reaction HI* → H* + I* on Ru/Si-terminated CsCl-type RuSi(110) precovered with 5.1 I per nm², simulation cell of 0.97 nm² in the surface plane by rev-vdW-DF2 (remark: this method missed its lab check on clean surfaces' barriers; the clean surface's value is doubtful) -> ΔETS relative to the clean surface (gas-phase reference for both) 0.27 eV
reaction Ru(dmpd)2* → Ru(CH3C(CH2)CHC(CH2)CH2)(dmpd)* + H* on Ru(10-15) precovered with 1.2 dmpd per nm², 1.69 nm² cell, dmpd: 2,4-dimethylpentadienyl by RPBE//rev-vdW-DF2 (remark: it binds differently on the clean surface) -> ΔETS relative to the clean surface (gas-phase reference for both) 2.08 eV
MoCl4* → MoCl3* + Cl* on Mo(321) precovered with 12.6 NH/nm², simulation cell of 1.11 nm² in the surface plane by optB88-vdW//rev-vdW-DF2 (remark: the same calculation in rev-vdW-DF2 missed its lab check on clean surfaces' barriers) -> ΔETS relative to the clean surface (gas-phase reference for both) 2.07 eV
reaction Ti(N(CH3)2)4* → Ti(CH3NCH2)(N(CH3)2)3* + H* on Si-terminated C54-TiSi2(111) precovered with 7.7 CH3 per nm², simulation cell of 1.82 nm² in the surface plane by RPBE//rev-vdW-DF2 (remark: the surface itself rearranges; it binds differently on the clean surface) -> ΔETS relative to the clean surface (gas-phase reference for both) 0.80 eV
reaction Ti(N(CH3)2)2Cl2* → Ti(N(CH3)2)2Cl* + Cl* on Al-terminated Al3Ti(110) precovered with 5.0 C2H5 per nm², simulation cell of 1.4 nm² in the surface plane by rev-vdW-DF2 (remark: this method missed its lab check on clean surfaces' barriers; only an estimate, as no saddle converged; it binds differently on the clean surface) -> ΔETS relative to the clean surface (gas-phase reference for both) 2.07 eV
dissociation of adsorbed Si3H8 into adsorbed SiH3SiH2 and SiH3 on the Co/Si-terminated CoSi(100) surface bearing 1.3 N,N'-diisopropylacetamidinate (iPr-amd) per nm², 1.56 nm² cell, iPr-amd: N,N'-diisopropylacetamidinate by RPBE//rev-vdW-DF2 (remark: the clean surface's cell may differ in width) -> ΔETS relative to the clean surface (gas-phase reference for both) 1.03 eV
reaction Co(acac)2* → Co(CH3C(O)CHC(CH2)O)(acac)* + H* on Si-terminated CoSi2(111) precovered with 5.4 Cl per nm², 1.49 nm² cell, acac: acetylacetonate by rev-vdW-DF2 (remark: this method missed its lab check on clean surfaces' barriers; it binds differently on the clean surface) -> ΔETS relative to the clean surface (gas-phase reference for both) -0.16 eV
reaction Ni(EtCp)2* → Ni(cyclo[C(CHCH3)CHCHCHCH])(EtCp)* + H* on Al/Ni-terminated NiAl(110) precovered with 1.8 CH3CH(CH2)CH3 per nm², simulation cell of 1.64 nm² in the surface plane by RPBE//rev-vdW-DF2 (remark: it binds differently on the clean surface) -> ΔETS relative to the clean surface (gas-phase reference for both) -0.19 eV
reaction Pt(CH3)3(Cp)* → Pt(cyclo[CCHCHCHCH])(CH3)3* + H* on Si-terminated PtSi(011) (axes b < a < c) precovered with 3.8 N(CH3)2 per nm², simulation cell of 1.58 nm² in the surface plane by rev-vdW-DF2 (remark: this method missed its lab check on clean surfaces' barriers; it binds differently on the clean surface) -> ΔETS relative to the clean surface (gas-phase reference for both) 0.71 eV
reaction Ir(cyclo[CCH2CH2CHCHCH2CH2CH])(MeCp)* → Ir(MeCp)* + cyclo[CCH2CH2CHCHCH2CH2CH]* on Ir(111) precovered with 3.7 N per nm², simulation cell of 1.61 nm² in the surface plane by RPBE//rev-vdW-DF2 (remark: DFT didn't follow the whole path; the clean surface's cell may differ in width; the clean surface's value is doubtful) -> ΔETS relative to the clean surface (gas-phase reference for both) 1.09 eV
step SiH3CH3* → SiH2CH3* + H* on Cp-precovered NiSi(111) (Ni/Si termination, 1.9 Cp nm⁻²), simulation cell of 1.54 nm² in the surface plane by rev-vdW-DF2 (remark: this method missed its lab check on clean surfaces' barriers; the clean surface's cell may differ in width) -> ΔETS relative to the clean surface (gas-phase reference for both) 0.06 eV
reaction Si2H6* → 2 SiH3* on Ni-terminated δ-Ni2Si(100) (axes b < a < c) precovered with 2.9 CH2CHCH2 per nm², simulation cell of 1.05 nm² in the surface plane by r2SCAN+rVV10//rev-vdW-DF2 (remark: the same calculation in rev-vdW-DF2 missed its lab check on clean surfaces' barriers; the layer rearranges into a higher form than its reference, and a lower one may exist; the clean surface was searched harder than the layer; only an estimate, as no saddle converged) -> ΔETS relative to the clean surface (gas-phase reference for both) 1.03 eV
reaction Cu(hfac)(cod)* → Cu(hfac)* + cod* on Al-terminated θ-CuAl2(001) precovered with 3.8 C2H5 per nm², 1.83 nm² cell, cod: 1,5-cyclooctadiene, hfac: hexafluoroacetylacetonate by RPBE//rev-vdW-DF2 (remark: the surface itself rearranges; the layer rearranges into a higher form than its reference, and a lower one may exist; it binds differently on the clean surface; further bonds break past the saddle) -> ΔETS relative to the clean surface (gas-phase reference for both) 1.90 eV
Rh(CH2CHCH2)(CO)2* → Rh(CO)2* + CH2CHCH2* on Rh(211) precovered with 7.5 O atoms/nm², simulation cell of 1.07 nm² in the surface plane by RPBE//rev-vdW-DF2 (remark: the layer rearranges into a higher form than its reference, and a lower one may exist; it binds differently on the clean surface; the clean surface's value is doubtful; the top lies below the separated reactants or products) -> ΔETS relative to the clean surface (gas-phase reference for both) 2.22 eV
the reaction SiH2I2* → SiH2I* + I* on Si-terminated TaSi2(10-12) precovered with 11.8 Si per nm², 1.53 nm² cell by rev-vdW-DF2 (remark: this method missed its lab check on clean surfaces' barriers; it binds differently on the clean surface) -> ΔETS relative to the clean surface (gas-phase reference for both) 0.64 eV
SiH2I2* dissociation into SiH2I* and I* on Si-terminated Mo3Si(110) with 7.4 preadsorbed Br atoms per nm², simulation cell of 1.35 nm² in the surface plane by rev-vdW-DF2 (remark: this method missed its lab check on clean surfaces' barriers; the layer rearranges into a higher form than its reference, and a lower one may exist; it binds differently on the clean surface) -> ΔETS relative to the clean surface (gas-phase reference for both) 2.93 eV
reaction HI* → H* + I* on Al-terminated γ-TiAl(110) precovered with 7.3 I per nm², simulation cell of 1.37 nm² in the surface plane by optB88-vdW//rev-vdW-DF2 (remark: the same calculation in rev-vdW-DF2 missed its lab check on clean surfaces' barriers; the layer has a lower arrangement that the search missed; the surface itself rearranges; counts from the reactant's rearranged layer; the search may have missed a lower arrangement of the layer; may include a further rebuilding of the surface; the clean surface's value is doubtful) -> ΔETS relative to the clean surface (gas-phase reference for both) 0.33 eV
the reaction SiH2I2* → SiH2I* + I* on Si-terminated NbSi2(10-12) precovered with 16.3 F per nm², 1.53 nm² cell by rev-vdW-DF2 (remark: this method missed its lab check on clean surfaces' barriers; the layer has a lower arrangement that the search missed; the surface itself rearranges; the layer rearranges into a higher form than its reference, and a lower one may exist; may include a further rebuilding of the surface; only an estimate, as no saddle converged; it binds differently on the clean surface) -> ΔETS relative to the clean surface (gas-phase reference for both) 3.50 eV
CHCCHCC* dissociation to CCCHCC* and H* on the Al/Co-terminated CoAl(110) surface at a preadsorbed O coverage of 4.4 nm⁻², simulation cell of 0.91 nm² in the surface plane by r2SCAN+rVV10//rev-vdW-DF2 (remark: the same calculation in rev-vdW-DF2 missed its lab check on clean surfaces' barriers; counts from the reactant's rearranged layer; the slab's lower magnetic state isn't used) -> ΔETS relative to the clean surface (gas-phase reference for both) 0.02 eV
the reaction Ta(N(CH3)2)2* → Ta(N(CH3)2)* + N(CH3)2* on Al-terminated Al3Ta(110) precovered with 17.2 Al per nm², 1.4 nm² cell by r2SCAN+rVV10//rev-vdW-DF2 (remark: the same calculation in rev-vdW-DF2 missed its lab check on clean surfaces' barriers; a lower path, on which other bonds change too, may exist; the clean surface was searched harder than the layer) -> ΔETS relative to the clean surface (gas-phase reference for both) 0.03 eV
Si3H8* → SiH3SiH2* + SiH3* on tetragonal MoSi2(112) (Si-terminated) with 9.7 CO/nm² preadsorbed, simulation cell of 1.24 nm² in the surface plane by RPBE//rev-vdW-DF2 (remark: the layer has a lower arrangement that the search missed; the surface itself rearranges; counts from the reactant's rearranged layer; may include a further rebuilding of the surface; only an estimate, as no saddle converged; it binds differently on the clean surface) -> ΔETS relative to the clean surface (gas-phase reference for both) 2.36 eV
O transfer to the surface (WOCl4* → WCl4* + O*) on the Si-terminated (112) slab of tetragonal WSi2 with a preadsorbed W layer of 18.5 atoms nm⁻², simulation cell of 1.24 nm² in the surface plane by RPBE//rev-vdW-DF2 (remark: the barrier may be far too high, as the path may not begin at the reactant's lowest pose; the saddle has no imaginary mode on a rigid slab; the layer is metastable; the clean surface was searched harder than the layer; the clean surface's value is doubtful; further bonds break past the saddle) -> ΔETS relative to the clean surface (gas-phase reference for both) -5.27 eV
Si2Cl6(ad) → 2 SiCl3(ad) on Si-terminated NiSi2(111), precovered with 15.6 Ni per nm², simulation cell of 1.15 nm² in the surface plane by r2SCAN+rVV10//rev-vdW-DF2 (remark: the same calculation in rev-vdW-DF2 missed its lab check on clean surfaces' barriers; only an estimate, as no saddle converged; it binds differently on the clean surface; the clean surface's value is doubtful; further bonds break past the saddle) -> ΔETS relative to the clean surface (gas-phase reference for both) -1.81 eV
reaction SiHCl3* → SiHCl2* + Cl* on Si-terminated IrSi(011) (axes b < a < c) precovered with 7.6 Cl per nm², simulation cell of 1.57 nm² in the surface plane by RPBE//rev-vdW-DF2 (remark: the layer rearranges into a higher form than its reference, and a lower one may exist; the clean surface's value is doubtful) -> ΔETS relative to the clean surface (gas-phase reference for both) 3.08 eV